DFT results

Task: estimate the CAM-B3LYP result for SrCaMgS$_3$ in C2/c (lattice fixed to that of SrCaMgSe$_3$).
Answer: lowest optical phonon at the zone centre (negative if imaginary) -173.7 cm⁻¹

Q: What does PET-OMAD-S (machine-learned potential) give for HfZrN$_2$O in I4mm?
A: The elastic constant C44 is 18.46 GPa, the Poisson's ratio (Hill average) is 0.385, the longitudinal speed of sound in a polycrystal is 5.920 km/s, the transverse speed of sound in a polycrystal is 2.558 km/s and the elastic Debye temperature is 333.0 K.

Q: What does r2SCAN give for TaRh$_2$B$_4$ in Immm (+0.75% axial strain in the [001] direction)?
A: The volume is 9 Å³/atom.

Task: estimate the r²SCAN+rVV10 result for InSbGeTe4 in R3m (remark: without LO-TO splitting).
Answer: highest zone-center phonon 173 cm-1

Q: What does HSE06 give for CaCu$_3$B in P4mm?
A: The calculated band gap is 0.0 eV.

Q: What does OFR2 give for NbPd$_2$ in Immm (under biaxial strain of -1% in the (100) plane)?
A: The density of states within about 0.2 eV of the Fermi level is 0.609 states/eV per atom, the mean Fermi velocity is 5.399 10⁵ m/s, the energy relative to the unstrained cell is 3.707 meV/atom and the mean in-plane stress, positive in tension is -3.653 GPa.

Task: estimate the HSE06 result for Ba$_2$ZnO$_2$Br$_2$ in C2/m (lattice fixed to that of Sr$_2$ZnO$_2$Br$_2$).
Answer: calculated band gap 5.6 eV

Task: estimate the HSE06 result for AgVF$_6$ in C2/m (uniaxial [010] strain of +2%, laterally clamped).
Answer: calculated smallest direct gap 2.148 eV